Calculated properties

| Compound | Space group | System | Functional | Cell volume per atom [Å^3/atom] |
|---|---|---|---|---|
| InSc₂N₃ | P3̄m1, #164 | at 4.5 GPa | revPBE | 12 |